At the AM05 level, intermetallic Ca2Rh (I4/mcm, tetragonal) (remark: doubtful: it includes the strain energy of another functional's geometry) shows a formation energy of -0.24 eV/atom.

In the lab, NbC (cubic, Fm-3m) shows a formation enthalpy of -33.6 kcal/mol. According to LDA, niobium carbide (NbC) (P63/mmc, hexagonal) (remark: doubtful: it includes the strain energy of another functional's geometry) has a formation energy of -0.61 eV/atom.

At the SCAN+rVV10 level, intermetallic MgPtGa (P63/mmc, hexagonal) shows a formation energy of -0.85 eV/atom.

According to PBEsol, intermetallic Pt3Au7 (Amm2, orthorhombic) has a formation energy of 0.04 eV/atom.

At the HSE06 level, CdZn2Se2Te (P3m1, trigonal) shows a formation energy of -0.71 eV/atom.

According to RPA@PBEsol, intermetallic RuPtAg2Al4 (P4mm, tetragonal) (remark: doubtful: it includes the strain energy of another functional's geometry) has a formation energy of -0.46 eV/atom.

At the mBEEF level, intermetallic GdMnTiSn2 (I-4m2, tetragonal) (remark: not the ground state; doubtful: it includes the strain energy of another functional's geometry) shows a formation energy of -0.36 eV/atom.

At the r2SCAN+D3(BJ) level, C6H3I2NSe3 (P-1, triclinic) shows a formation energy of 0.21 eV/atom.